1. orthorhombic CClF3 [Cmc21], at 4.5 GPa: DD-r2SCANH calculated smallest direct gap 11.74 eV
2. monoclinic CaSiP2O8 [C2/c], -2.4% uniaxial strain along [001]: r²SCAN calculated smallest direct gap 6.798 eV
3. monoclinic AlIn2PAs2 [Pm]: AM05 calculated smallest direct gap 0.520 eV
4. monoclinic Zn2PtPd2O8 [C2/m]: WC calculated smallest direct gap 1.054 eV